First-principles data

1. PbSb2Te4 [R-3m, #166]: r2SCAN+rVV10 magnetic moment per atom 0.00 μB per atom
2. Sc12MgCo5 [Immm]: r²SCAN (remark: the magnetic order is undecided) site magnetic moment (max.) 1.33 Bohr magnetons, saturation magnetic polarisation J_s 0.00 T, magnitude of the spin polarization at the Fermi level 0.00 %, ferromagnetic stabilization energy relative to the lowest competing magnetic order -2 meV per magnetic atom
3. Zr2RhAl3 [R-3m], (10-14) surface: r²SCAN specific surface energy 2.00 J m-2
4. LuZn3P3 [P6_3/mmc, #194]: r²SCAN magnetic moment per atom 0.00 μB per atom
5. Ba8V7O22 [R-3m, #166]: PBEsol+U, on the structure from r2SCAN+U ε_∞ 7.26
6. NdAl3(BO3)4 [R32, #155]: r2SCANh (remark: 4f moments left out) magnetic moment per atom 0.00 μB per atom
7. Ca2TiO4 [P4122]: r2SCANh magnetic moment per atom 0.00 μB per atom
8. Ba2Sr2CaTi5O15 [Amm2]: HSE theoretical band gap 3.67 eV
9. zircon-type ScVO4, temperature: 300: Boltzmann equation in PET-MAD, on a structure that the potential relaxed and DFT didn't fractional contribution of the wave-like channel to κ_ph at room temperature from the BTE using a machine-learning potential (MLP) 18.10 %, fraction of the scattering of heat-carrying phonons arising from four-phonon (4ph) processes at room temperature in a Boltzmann transport calculation with a machine learning interatomic potential (MLIP) 11.6 %, cutoff MFP giving half of the total lattice thermal conductivity at room temperature by the BTE with a machine-learned force field 3.5 nm, κ_ph(300 K) along a from Boltzmann transport with a machine-learned force field 3.78 W/(m·K), BTE-calculated LTC along the b axis at room temperature using a machine-learning force field (MLFF) 3.78 W/(m·K), c-axis phonon thermal conductivity κ_ph at room temperature (Boltzmann transport equation, MLFF) 4.57 W/(m·K)
10. Sc2MoO6 [P4_2/mnm, #136]: r²SCAN formation energy from the elements -3.06 eV atom⁻¹
11. TlPb3Se4 [Cmmm]: r2SCAN+rVV10 plasma frequency along the a axis 3.20 eV, b-axis plasma frequency 2.46 eV, plasma frequency ω_p along c 3.20 eV, max. eigenvalue of the ω_p tensor 3.20 eV
12. Zr10RhSb5 [I422, #97]: the bands' velocities (r2SCAN, with PBEsol's spin-orbit correction) ħω_p (r2SCAN, incl. any SOC correction) 2.06 eV